Within DFT-HSE06, monoclinic Zr2MgK2Se6 in C2/m is found to have a calculated band gap of 1.86 eV. Within DFT-r2SCAN, La2Cu2AsO2S in P4mm is found to have an absorption of a small sphere in water (400 to 700 nm) of 3.9 μm²/μm³ and an absorption of a small sphere in water (700 to 1350 nm) of 13 μm²/μm³.